DFT results

DFT (r2SCAN) predicts that IrCu2Al6 (P2/m) (at p = 8 GPa) has an electronic DOS in a window of about ±0.2 eV centered on the Fermi energy of 0.292 states/eV per atom.
LDA (VWN) gives NbW (P21/m) (at 12 GPa) an electronic DOS in a window of about ±0.2 eV centered on the Fermi energy of 0.597 states/eV per atom.
PBE+D4 predicts that AuGaSSe (Cm) (+0.5% biaxial strain in the (001) plane) (remark: doubtful) has an electronic DOS in a window of about ±0.2 eV centered on the Fermi energy of 0.137 states/eV per atom.
DFT-PBEsol gives BiRuO3 (R3c) (+6.75% shear deformation between [0001] and [1-100]) an electronic DOS in a window of about ±0.2 eV centered on the Fermi energy of 0.636 states/eV per atom, an E(ε) − E(0) of 14.80 meV per atom and a shearing stress of 5.940 GPa.
PW91 predicts that Pd5InAs (P4/mmm) has an electronic DOS in a window of about ±0.2 eV centered on the Fermi energy of 0.182 states/eV per atom.
DFT (r2SCAN) predicts that SnCdSeTe (R3m) (in the unit cell of SnGeSeTe) has an electronic DOS in a window of about ±0.2 eV centered on the Fermi energy of 0.080 states/eV per atom.
DFT-PBE predicts that Be3Cu (C2/m) (-3% biaxial strain in the (010) plane) has an electronic DOS in a window of about ±0.2 eV centered on the Fermi energy of 0.150 states/eV per atom.
DFT-PBE predicts that Ta3Ga2 (P4/mbm) (under biaxial strain of -1% in the (110) plane) has an electronic DOS in a window of about ±0.2 eV centered on the Fermi energy of 0.322 states/eV per atom, an E(ε) − E(0) of 3.830 meV per atom and an average in-plane stress (tensile positive) of -3.552 GPa.
DFT (r2SCAN) predicts that SiC (Cm) has an electronic DOS in a window of about ±0.2 eV centered on the Fermi energy of 0.155 states/eV per atom.
rev-vdW-DF2 predicts that NiSe (P4/nmm) has an electronic DOS in a window of about ±0.2 eV centered on the Fermi energy of 1.135 states/eV per atom, an average Fermi velocity of 3.020 10⁵ m/s and an energy per atom referenced to the R3m structure of 85.81 meV per atom.
DFT (LDA) predicts that Bi2FeAlO6 (I4/m) has an electronic DOS in a window of about ±0.2 eV centered on the Fermi energy of 0.478 states/eV per atom, a spin polarization near the Fermi level of -98.25 % and a maximum local spin moment of 0.860 μB.
PBE+U predicts that Bi2RuAlO6 (R3) (in the unit cell of Bi2RuFeO6) has an electronic DOS in a window of about ±0.2 eV centered on the Fermi energy of 0.468 states/eV per atom, a spin polarization near the Fermi level of -90.11 % and a maximum local spin moment of 0.668 μB.
DFT (r2SCAN) gives TaTiNb2Cu4 (P4mm) an electronic DOS in a window of about ±0.2 eV centered on the Fermi energy of 0.720 states/eV per atom.
RPBE predicts that Eu2CdZn (P4/mmm) (remark: doubtful) has an electronic DOS in a window of about ±0.2 eV centered on the Fermi energy of 0.600 states/eV per atom, an average Fermi velocity of 5.209 10⁵ m/s and a spin polarization near the Fermi level of -1.07 %.
PW91 predicts that AgCu2Sn (F-43m) (at 8 GPa) has an electronic DOS in a window of about ±0.2 eV centered on the Fermi energy of 0.213 states/eV per atom and an average Fermi velocity of 12.39 10⁵ m/s.
rSCAN predicts that HfZrTi2Si4 (Pmmm) (at 5 GPa) has an electronic DOS in a window of about ±0.2 eV centered on the Fermi energy of 0.498 states/eV per atom.
LDA (VWN) predicts that L10 PdMn (remark: not the ground state) has an electronic DOS in a window of about ±0.2 eV centered on the Fermi energy of 0.530 states/eV per atom, an average Fermi velocity of 5.537 10⁵ m/s, a spin polarization near the Fermi level of -43.80 % and a maximum local spin moment of 3.830 μB. In the lab, PdMn (CuAuI type, P4/mmm) shows an ordered moment of 4.4 μB (for Mn, 298 K, neutron diffraction).
PBE+D3(BJ) gives Mo2ReS6 (P3m1) (under biaxial strain of +1.5% in the (0001) plane) an electronic DOS in a window of about ±0.2 eV centered on the Fermi energy of 0.369 states/eV per atom, a spin polarization near the Fermi level of 25.09 %, a maximum local spin moment of 0.484 μB, an E(ε) − E(0) of 3.730 meV per atom and an average in-plane stress (tensile positive) of 2.522 GPa.
DFT-PBEsol gives PdNi (R-3m) an electronic DOS in a window of about ±0.2 eV centered on the Fermi energy of 1.532 states/eV per atom, an average Fermi velocity of 2.982 10⁵ m/s, a spin polarization near the Fermi level of -74.08 % and a maximum local spin moment of 0.790 μB.
PBE+rVV10L gives TiSnWSe6 (Cm) an electronic DOS in a window of about ±0.2 eV centered on the Fermi energy of 0.419 states/eV per atom.
DFT-PBE predicts that Sn3Si5 (R3m) (under biaxial strain of -1% in the (0001) plane) (remark: doubtful) has an electronic DOS in a window of about ±0.2 eV centered on the Fermi energy of 0.026 states/eV per atom.
DFT-PBEsol gives HfTiCSi (Pmn21) (+2.4% biaxial strain in (001), no Poisson relaxation) an electronic DOS in a window of about ±0.2 eV centered on the Fermi energy of 0.388 states/eV per atom, an E(ε) − E(0) of 17.94 meV per atom and an average in-plane stress (tensile positive) of 8.488 GPa.
DFT-PBEsol gives ThRu2Ga2 (I4/mmm) an electronic DOS in a window of about ±0.2 eV centered on the Fermi energy of 0.441 states/eV per atom.
DFT-PBEsol gives Mg5In3 (P3m1) an electronic DOS in a window of about ±0.2 eV centered on the Fermi energy of 0.427 states/eV per atom.
PBEsol+D3(BJ) predicts that CdO (P4/nmm) (remark: doubtful) has an electronic DOS in a window of about ±0.2 eV centered on the Fermi energy of 0.102 states/eV per atom.
WC predicts that PtOS (P4/nmm) (in the unit cell of ZrOS) has an electronic DOS in a window of about ±0.2 eV centered on the Fermi energy of 0.622 states/eV per atom.
DFT-PBEsol predicts that Ca2NbSnO6 (I4/m) (at 5 GPa) has an electronic DOS in a window of about ±0.2 eV centered on the Fermi energy of 0.709 states/eV per atom.
LAK gives TaOS (Cmmm) an electronic DOS in a window of about ±0.2 eV centered on the Fermi energy of 0.421 states/eV per atom.
PW91 predicts that TiNbO4 (P-4m2) has an electronic DOS in a window of about ±0.2 eV centered on the Fermi energy of 0.689 states/eV per atom, a spin polarization near the Fermi level of 86.68 % and a maximum local spin moment of 0.469 μB.
vdW-DF-C09 gives Ba3Al2Pb2 (Immm) (in the unit cell of Ba3Al2Sn2) an electronic DOS in a window of about ±0.2 eV centered on the Fermi energy of 0.350 states/eV per atom.
DFT (r2SCAN) predicts that FeCoNi (P3m1) has an electronic DOS in a window of about ±0.2 eV centered on the Fermi energy of 0.986 states/eV per atom, an average Fermi velocity of 2.994 10⁵ m/s, a spin polarization near the Fermi level of -72.41 % and a maximum local spin moment of 2.844 μB.
r²SCAN+D3(BJ) predicts that Sb2S2Te (I4/mmm) (remark: doubtful) has an electronic DOS in a window of about ±0.2 eV centered on the Fermi energy of 0.102 states/eV per atom.